{"formula": "tetragonal NiTiV3Zn", "sg": "I4/mmm, #139", "xc": "SevenNet-l3i5 (machine-learned potential)", "highest zone-centre vibration of the computed cell [cm⁻¹]": 264.1}
{"formula": "orthorhombic Hg2MgSSe2", "sg": "Cmc21, #36", "xc": "HSE06", "computed band gap [eV]": 1.29}
{"formula": "tetragonal zinc silicon nitride (ZnSiN2)", "sg": "I-42d, #122", "case": "+2% isotropic strain within the (110) plane", "xc": "HSE06", "volume [Å³/atom]": 10.5}
{"formula": "Sc4BiTe4", "sg": "C2/m", "xc": "PBEsol", "formation energy [eV/atom]": -1.14}
{"formula": "tetragonal Pt2SrZr", "sg": "P4/mmm, #123", "xc": "HSE06", "density of states within about 0.2 eV of the Fermi level [states/eV per atom]": 0.430, "mean Fermi velocity [10⁵ m/s]": 5.473}
{"formula": "trigonal Lu3N2", "sg": "P-3m1, #164", "xc": "r²SCAN+SOC", "computed band gap [eV]": 0.00}
{"formula": "rhombohedral COZr2", "sg": "R3m, #160", "xc": "PBEsol", "bulk modulus [GPa]": 211}
{"formula": "hexagonal Hf3S8W", "sg": "P-6m2, #187", "xc": "rVV10", "volume [Å³/atom]": 21.5}